When Si segregated at the Σ3 (112)[1$\bar{1}$0] symmetric tilt grain boundary in fcc Ir (area per solute atom of 0.72 nm²) is calculated with r²SCAN (remark: not checked against measurements), the solute segregation energy at the as-cleaved fracture surface, no redistribution to more stable sites, relative to a substitutional site in bulk Ir (negative means attraction to the surface) is -1.04 eV.

We ran r²SCAN on P at the Ir(111)/TiN(111) coincidence interface with Ti-terminated TiN (one solute per 1.02 nm² of interface, lattice-matched at 16:13 surface cells with a 13.9° twist, mismatch strain of 0.8% and 0.8% taken up by TiN) (remark: not checked against measurements; an idealized interface, with no sites tried inside the TiN; the conductor would break within itself first) and found that its free-surface segregation energy of a substitutional solute in iridium, segregated to the Ir fracture surface (negative if bound) is -3.57 eV.